M-yttrium orthoniobate, uniaxial strain ∥ [100]: -0.8% by GGA-PBEsol -> distance from O to its farthest first-shell neighbor 1.934 Å, average strain perpendicular to the loading direction 0.277 %
monoclinic tantalum(V) oxide (space group #8), +3% shear, axes [100] and [010] by r²SCAN (remark: doubtful: the result may have an error that comes from the set-up or the analysis) -> distance from O to its farthest first-shell neighbor 2.478 Å
Ti3NbO8 (space group P2/m), +3% biaxial strain in the (100) plane by GGA-PBE -> distance from O to its farthest first-shell neighbor 2.125 Å, strain perpendicular to the (100) plane -3.489 %
CdSn5O6 (space group Cm), +1.5% uniaxial strain along [100] by PBE+D3(BJ) -> distance from O to its farthest first-shell neighbor 2.334 Å, average strain perpendicular to the loading direction -0.216 %